DFT results

Compound	Space group	Functional	Remark	B0 [GPa]
In5GaAs4Sb2	C222	DFT-PBEsol	-	52
Nb4WMo3	P4/mmm, no. 123	PET-MAD-S 1.6 (machine-learned potential)	-	152
La5ScIn2N2	I4/mmm, no. 139	PET-OMat-S (machine-learned potential)	-	68
LaScPd2	P4/mmm	MACE-MPA-0 (machine-learned potential)	-	72
In2AlPSb2	I-4m2, no. 119	DFT-PBEsol	-	53
TaHf2MoCo2	Fmm2, no. 42	DFT-PBEsol	-	201
MnFe2Pd3	P4/mmm, no. 123	DFT-r2SCAN	not the ground state	163
VZn3Ga3	R-3m, no. 166	DFT-PBEsol	-	106
KHBr2	R-3m, no. 166	SevenNet-0 (machine-learned potential)	-	8
Hf2PdN	R3m, no. 160	DFT-PBEsol	-	192
Cd2MgZn3Te6	P1	DFT-PBEsol	-	44
Na2AgSn	F-43m	PET-OMAD-S (machine-learned potential)	-	36
CuSn2Sb	R-3m	PET-OMat-S (machine-learned potential)	-	56
In2PbI5Cl	P1, no. 1	DFT-PBEsol	-	11
NaLi2LaP2	P-3m1, no. 164	PET-OMat-S (machine-learned potential)	-	50
MgCu5	P-62m, no. 189	EAM (force field)	-	104
La2CoGaSb	P4/mmm, no. 123	DFT-PBEsol	-	69
HfMoSi	Ima2, no. 46	DFT-PBEsol	-	194
Cs2Li4AsSb	Pmm2, no. 25	HSEsol+SOC	-	19
Na2LiAc3Sb3H3	R32	DFT-PBEsol	-	53
Ti5Cu	Cmmm, no. 65	DFT-PBEsol	-	122
Ni5Sn	R32, no. 155	MACE-MPA-0 (machine-learned potential)	-	172
Sc4Y3N7	Immm, no. 71	DFT-PBEsol	-	191
RbZnP	P4/nmm, no. 129	DFT-PBEsol	-	23
K5H4F	R-3m, no. 166	AM05	-	17
AlVO4	Cmcm, no. 63	DFT-r2SCAN	-	121
SrCo3Ga2	P6/mmm, no. 191	PET-OMat-S (machine-learned potential)	-	106
Ba4Cu2AsP	P2/m, no. 10	DFT-PBEsol	-	23
Mg3Pd6AgAu2	C2/m	PET-OMAD-S (machine-learned potential)	-	136
Pd2PtAg	P4/mmm, no. 123	N12	-	173
CdZn3Se3Te	Cm, no. 8	PET-OMAD-S (machine-learned potential)	-	54
Zr2TiPd3Zn6	Imm2, no. 44	DFT-PBEsol	-	141